[AFQMC on cohesion (against r2SCAN)] zircon-type ZrSiO4: AFQMC correction to the cohesive energy = 0.08 eV per atom
[AFQMC on cohesion (against r2SCAN+rVV10)] LiInS [P4/nmm]: AFQMC correction to the cohesive energy = -0.01 eV per atom
[AFQMC on cohesion (against r2SCAN)] Li4TeO5 [I4/m]: AFQMC correction to the cohesive energy = 0.02 eV per atom
[AFQMC on cohesion (against r2SCAN)] BeCN2 [Cmc2_1, #36]: AFQMC correction to the cohesive energy = -0.09 eV per atom
[AFQMC on cohesion (against r2SCAN)] scheelite-type SrMoO4 [I4_1/a, #88]: AFQMC correction to the cohesive energy = -0.03 eV per atom
[AFQMC on cohesion (against r2SCAN)] beta-Si3N4 [P63/m]: AFQMC correction to the cohesive energy = 0.07 eV per atom
[AFQMC on cohesion (against r2SCAN)] CsTlO2 [I-42d, #122]: AFQMC correction to the cohesive energy = 0.06 eV per atom
[AFQMC on cohesion (against r2SCAN+rVV10)] MgHgSeS [R3m, #160]: AFQMC correction to the cohesive energy = -0.10 eV per atom
[AFQMC on cohesion (against r2SCAN)] Ba2SrWO6 [Fm-3m, #225]: AFQMC correction to the cohesive energy = -0.01 eV per atom
[AFQMC on cohesion (against r2SCAN+rVV10)] half-Heusler LiMgBi [F-43m]: AFQMC correction to the cohesive energy = 0.00 eV per atom
[AFQMC on cohesion (against r2SCAN)] GaAlP2 [P-4m2, #115]: AFQMC correction to the cohesive energy = 0.10 eV per atom
[AFQMC on cohesion (against r2SCAN)] calcite-type ScBO3: AFQMC correction to the cohesive energy = -0.05 eV per atom